DFT results

Calculations on CdMe2 adsorbed on α-cristobalite SiO2(101) with 4.9 single silanols per nm² (coverage 0.61 per nm², intact) with ωB97M-V//r²SCAN+rVV10 (remark: the same calculation in r2SCAN+rVV10 missed its lab check) yield an electronic adsorption energy ΔE_ads, exothermic negative of -0.57 eV.